initially bare monoclinic HfO2(-111), then modified (added HCl: 0.8 per nm²), recoil ejection of Cl from the surface, kick along the outward normal to the Cl atom, which has 3 Cl-Hf bonds to the surface and is outermost, 1.31 nm² cell at 0 K by r2SCAN molecular dynamics (remark: not checked against measurements; it probably comes clear as an ion, and the cost of making it neutral is counted) → estimated outward translational energy of the desorbed Cl atom after a recoil of 6.194 eV 0.14 eV
initially clean Mo(100) with 1.3 Cl atoms added per nm², recoil ejection of Cl from the surface, kick along the outward normal to the Cl atom, which has 2 Cl-Mo bonds to the surface and is outermost, 0.79 nm² cell at 0 K by r2SCAN molecular dynamics (remark: not checked against measurements; the fragment may still share charge with the slab where its flight was stopped) → estimated outward translational energy of the desorbed Cl atom after a recoil of 4.892 eV 0.15 eV